First-principles data

- Al(N(CH3)2)F2 adsorbed on Al-terminated γ-TiAl(110): optB88-vdW//rev-vdW-DF2 (remark: the same calculation in rev-vdW-DF2 missed its lab check) adsorption energy (negative if bound) -2.56 eV, formation energy (against Al(s), CH4(g), NH3(g), HF(g) and H2(g)) -3.89 eV